First-principles data

At the r2SCAN level, Cs3NpO4(OH)2·3H2O in C2/c, monoclinic shows an average Bader volume of Cs of 34.6 Å³, an average Bader volume of Np of 13.8 Å³, an average Bader volume of O of 17.3 Å³ and an average Bader volume of H of 2.0 Å³.